At the MACE-MPA-0+D3(BJ) (machine-learned potential) level, tetragonal Sc2Ca3O6 [I4/mmm] (remark: without LO-TO splitting) shows a highest phonon wavenumber at q = 0 (without LO–TO splitting) of 726 cm^-1.
At the r²SCAN+rVV10 level, orthorhombic Ge2Si3C7 [Amm2] (remark: doubtful: the result may have an error that comes from the set-up or the analysis) shows a longest center-to-vertex distance in the Ge coordination polyhedron of 1.857 Å.